Compound; Space group; Theory; Real part of the dielectric function at 633 nm; ε2 at 633 nm
Pd4Cu2Au5; C2/m; r²SCAN; -7.4; 17
Pd12PtSb3; P4/mmm; r²SCAN; -5.1; 31
YScTeS; R3m; r²SCAN; 1.9; 12
ordered Hf0.5Ti0.5P; P-6m2; r²SCAN; -1.3; 19